{"formula": "the reaction HCOOH* → HCO* + OH* on Ru(10-11)", "xc": "r²SCAN+rVV10//rev-vdW-DF2", "remark": "not checked against measurements", "reaction energy with each species adsorbed separately [eV]": -1.23}